First-principles data

V$_{2}$CrGaO$_{6}$ (space group R3), neutral vanadium-on-Cr antisite defect, pure-element reservoirs, 40-atom supercell | r2SCAN+rVV10 (remark: doubtful: it includes the strain energy of another functional's geometry) | formation energy -0.48 eV
Mn$_{6}$N (space group C2/m), neutral C interstitial, Mn-rich limit, 28-atom supercell | SOGGA (remark: doubtful: it includes the strain energy of another functional's geometry) | formation energy -0.02 eV
RbMg4Sb3 (space group R-3m), neutral Sb vacancy (8-fold site), 32-atom cell, from the pure elements | LDA | formation energy 2.78 eV
Y$_{2}$SSe$_{2}$ (space group Cmcm), neutral vacancy on the S sublattice, pure-element reservoirs, 30-atom supercell | PET-OMat-S (machine-learned potential) | formation energy 4.20 eV
RuGa2Al6 (space group P31m), neutral Ga vacancy, 27-atom cell, from the pure elements | AM05 (remark: doubtful: it includes the strain energy of another functional's geometry) | formation energy 1.48 eV
Ga4Al3As6Sb (space group Cm), neutral As-on-Al antisite (site 1 of 3), 56-atom cell, from the pure elements | PBEsol | formation energy 1.90 eV
RuRh$_{2}$Ga$_{3}$ (space group P4/mmm), neutral Ru-on-Rh antisite defect, pure-element reservoirs, 24-atom supercell | PBEsol | formation energy 0.77 eV
Au$_{3}$Ag$_{7}$Sn (space group P3m1), neutral interstitial Sn, pure-element reservoirs, 33-atom supercell | HSE06 (remark: doubtful: it includes the strain energy of another functional's geometry) | formation energy -0.41 eV